DFT results

compound & case & theory & A(¹³C) principal value (smallest in magnitude) [MHz] & middle principal component of the carbon-13 HFC tensor (ordered by magnitude) [MHz] & A(¹³C) principal value (largest in magnitude) [MHz] & core spin-polarisation contribution to the ¹³C Fermi contact term [MHz] \\
\hline
4H-SiC & C antisite on the Si site next to a missing Si atom, 4H polytype, charge -1, spin 3/2, on the hexagonal site of Si and the quasi-cubic site of Si, about Cs symmetry, nucleus: C with 1 C at 1.69 Å and 3 Si at 1.93 to 1.94 Å, 2.73 Å from the atom with the most spin & DFT-HSE06 & 10.7 & 12.3 & 13.9 & -2.49 \\